DFT results

Mg3Zn2Se5 (C2/m); r2SCAN; mean distance from the Se site to its 6 nearest neighbours: 2.707 Å